At the r²SCAN level, interstitial Au in rutile TiO2 (P42/mnm) shows a net atomic charge of Au from Bader analysis, defect charge state +5 of 1.62 e, a net atomic charge of Au from Bader analysis, defect charge state +3 of 1.12 e and a net atomic charge of Au from Bader analysis, defect charge state +1 of 0.59 e.

According to r2SCAN+rVV10, gold at an interstitial site (Au_i) in zinc blende indium monophosphide has a net atomic charge of Au from Bader analysis, defect charge state +1 of -0.27 e.

At the r²SCAN level, gold at an interstitial site (Au_i) in MgO (magnesium monoxide) (Fm-3m) shows a net atomic charge of Au from Bader analysis, defect charge state +3 of 0.83 e, a net atomic charge of Au from Bader analysis, defect charge state +2 of 0.37 e, a net atomic charge of Au from Bader analysis, defect charge state +1 of 0.03 e, a net atomic charge of Au from Bader analysis, defect charge state 0 of -0.52 e and a net atomic charge of Au from Bader analysis, defect charge state -1 of -1.08 e.

According to r²SCAN, gold at an interstitial site (Au_i) in α-trisilicon tetranitride (P31c) has a net atomic charge of Au from Bader analysis, defect charge state +1 of 0.35 e, a net atomic charge of Au from Bader analysis, defect charge state 0 of -0.17 e, a net atomic charge of Au from Bader analysis, defect charge state -1 of -0.68 e, a net atomic charge of Au from Bader analysis, defect charge state -3 of -0.73 e and a net atomic charge of Au from Bader analysis, defect charge state -5 of -0.69 e.

At the r²SCAN level, Au on Zr's site in HfZrO4 (Cmmm) shows a net atomic charge of Au from Bader analysis, defect charge state +1 of 1.77 e, a net atomic charge of Au from Bader analysis, defect charge state 0 of 1.53 e, a net atomic charge of Au from Bader analysis, defect charge state -1 of 1.29 e, a net atomic charge of Au from Bader analysis, defect charge state -2 of 0.99 e and a net atomic charge of Au from Bader analysis, defect charge state -3 of 0.44 e.

At the r²SCAN level, a substitutional gold impurity at the silicon site (AuSi) in sinoite (disilicon dinitride oxide) (remark: this charge state isn't settled) shows a net atomic charge of Au from Bader analysis, defect charge state +1 of 1.15 e.

At the r²SCAN level, Au on Zn's site in ZnInGaO4 (R3m) shows a net atomic charge of Au from Bader analysis, defect charge state +2 of 1.26 e, a net atomic charge of Au from Bader analysis, defect charge state +1 of 1.13 e, a net atomic charge of Au from Bader analysis, defect charge state 0 of 0.81 e and a net atomic charge of Au from Bader analysis, defect charge state -1 of 0.42 e.

According to r2SCAN+rVV10, Au on B's site in h-BN (P63/mmc) has a net atomic charge of Au from Bader analysis, defect charge state +1 of 0.89 e, a net atomic charge of Au from Bader analysis, defect charge state 0 of 0.67 e, a net atomic charge of Au from Bader analysis, defect charge state -1 of 0.50 e and a net atomic charge of Au from Bader analysis, defect charge state -2 of 0.35 e.

According to r²SCAN, a substitutional gold impurity at the germanium site (AuGe) in zinc blende Ge0.5Si0.5 has a net atomic charge of Au from Bader analysis, defect charge state 0 of -1.26 e, a net atomic charge of Au from Bader analysis, defect charge state -1 of -1.50 e and a net atomic charge of Au from Bader analysis, defect charge state -2 of -1.59 e.

According to r²SCAN, a substitutional gold impurity at the aluminum site (AuAl) in ordered In0.125Al0.875N (Cm) (ordered alloy, Wyckoff position 4b, coordinated by 4 N at an average distance of 1.90 Å) has a net atomic charge of Au from Bader analysis, defect charge state +2 of 0.79 e, a net atomic charge of Au from Bader analysis, defect charge state -1 of 0.30 e and a net atomic charge of Au from Bader analysis, defect charge state -2 of 0.02 e.

According to r²SCAN, interstitial Au in HfO2 (Pca21) has a net atomic charge of Au from Bader analysis, defect charge state +4 of 1.22 e, a net atomic charge of Au from Bader analysis, defect charge state +3 of 1.02 e, a net atomic charge of Au from Bader analysis, defect charge state +1 of 0.36 e and a net atomic charge of Au from Bader analysis, defect charge state -1 of -0.51 e.